When BeCd2STe2 (Cm) is calculated with LDA, the orientationally averaged effective hole mass (harmonic average) is 0.243 m_e. We ran PET-OMat-S (machine-learned potential) on AuPdCaP2 (No. 119) and found that its modulus of rigidity (Hill average) is 26.19 GPa, its isotropic Young's modulus in the Voigt–Reuss–Hill (VRH) scheme is 72.04 GPa, its elastic modulus C11 is 146.2 GPa, its elastic modulus C12 is 57.29 GPa, its elastic modulus C13 is 77.71 GPa and its elastic modulus C33 is 153.9 GPa. We ran HSE06 on FeInB2O6 (No. 148) (remark: not the ground state) and found that its theoretical bandgap energy is 3.56 eV. We ran PBEsol on Mo4N3 (No. 65) (remark: without LO-TO splitting) and found that its maximum zone-center phonon frequency (no LO-TO splitting) is 657 1/cm.